Calculated properties

With r²SCAN, we obtain for orthorhombic Zn₂Au₂Pd₃Ni (Fmmm) a heat of formation of -0.27 eV atom⁻¹.